DFT results

Within DFT (PBEsol), Ag3Cl5Cu2 [C2/m] (-2% equibiaxial strain in (010)) is found to have a maximum distance from Cl to its first-shell neighbors of 2.707 angstrom.
Within optB88-vdW, rock-salt TiN [Fm-3m] (at 10 GPa) is found to have an electronic DOS in a window of about ±0.2 eV centered on the Fermi energy of 0.413 states/eV per atom and a mean Fermi speed of 7.115 10⁵ m/s.